Calculated properties

Task: estimate the rev-vdW-DF2 with HSE06 band edges result for an As-for-B substitution in h-BN (each chemical potential set to the energy per atom of the pure element) (remark: not converged with the cell's size; not checked against measurements).
Answer: defect formation enthalpy with the Fermi energy at midgap 5.12 eV and preferred defect charge q with the electron chemical potential at mid-gap 0.00 e

Task: estimate the PBEsol + dilute-defect thermodynamics with r²SCAN vibrations result for a Zr self-interstitial in Zr-Al compound Zr₄Al₃ in P6/mmm, No. 191 (most favourable hollow-site position identified, excluding dumbbell configurations) (remark: not checked against measurements).
Answer: base-10 logarithm of the equilibrium number of defects per lattice site at 400 °C in the stoichiometric compound -32.2, lg c_d at thermal equilibrium, 400 °C, +0.2 at.% Al off stoichiometry, c_d per lattice site -35.1 and lg c_d at thermal equilibrium, 400 °C, +0.2 at.% Zr off stoichiometry, c_d per lattice site -29.2

Q: What does HSE06-D3(BJ)//r²SCAN+rVV10 give for a full inhibitor layer of pyridine (bound by pyridine → pyridine*) on hydroxylated monoclinic ZrO₂(1̄11) facet bearing 4.5 bridging OH groups per square nanometer (lateral cell area 1.33 nm², 3.8 molecules per square nanometre) (remark: r2SCAN+rVV10 missed its lab check on layers' densities and losses; this layer may not form)?
A: The average ΔE of reaction per molecule is -1.28 eV and the re-adsorption reaction energy of the least strongly bound molecule is -1.07 eV.

Q: What does HSE06 on r²SCAN+rVV10 geometries give for indium and niobium co-doped tetragonal-phase HfO₂ (P42/nmc), at 3.12% and 3.12% of cation sites, respectively (fully relaxed Hf₃₀InNbO₆₄ supercell, one special quasi-random structure) (remark: not checked against measurements)?
A: The highest occupied level relative to that of the polar Pca2_1 phase, aligned at the anions is -0.13 eV and the lowest unoccupied level relative to that of the polar Pca21 phase, aligned at the anions is 0.17 eV.

Q: What does ωB97M-V//ωB97X-D3(BJ) give for gaseous IrCp(CO)(PH3) (name: carbonyl(cyclopentadienyl)(phosphine)iridium) (remark: the ion is at best metastable)?
A: The Ir 5d contribution to the orbital occupied by the extra electron at the optimized anion geometry is 32 %, the C 2p contribution to the orbital occupied by the extra electron at the optimized anion geometry is 26 %, the P 3p contribution to the orbital occupied by the extra electron at the optimized anion geometry is 10 %, the Ir 6s contribution to the orbital occupied by the extra electron at the optimized anion geometry is 8 %, the P 3s contribution to the orbital occupied by the extra electron at the optimized anion geometry is 7 % and the fraction of the relaxed anion's excess-electron orbital outside the occupied free-atom shells is 7 %.

Task: estimate the ωB97M-V//ωB97X-D3(BJ) result for the gas-phase dissociation Zn(NMe2)⁻ → Zn + NMe2⁻ (remark: not checked against measurements).
Answer: dissociation energy at 0 K 1.28 eV

Task: estimate the optB88-vdW//rev-vdW-DF2 result for cyclo[C(CH3)CH2CH2CH2CH] adsorbed on Sc/Si-terminated ScSi(010) (axes c < a < b) (remark: the same calculation in rev-vdW-DF2 missed its lab check; the program warned about an electronic state).
Answer: adsorption energy E_ads (negative = bound) -0.96 eV and formation energy with CH₄(g) and H₂(g) as reference states 4.28 eV

Q: What does HSE give for a silicon dangling bond back-bonded to three oxygen atoms near the interface of SiO₂ with Si(111) (4.8 Å into the amorphous SiO2 from interface 2, total charge 0, reaction: Si• + H2 → Si-H + H) (remark: one path at one site in one model; this method missed its lab check)?
A: The energy of the initial state with respect to the neutral dangling bond plus free H₂ is 0.18 eV, the relative energy of the transition state (zero: separated neutral dangling bond and H₂ gas molecule) is 0.54 eV, the FS energy referenced to the separated reactants, neutral dangling bond and gas-phase H₂ is 0.31 eV and the ΔE(∞), reactants and products each at infinite separation is 0.26 eV.